| formula | space group | method | me* [m0] |
|---|---|---|---|
| KBaHgAs | F-43m, #216 | DFT-r2SCAN | 0.20 |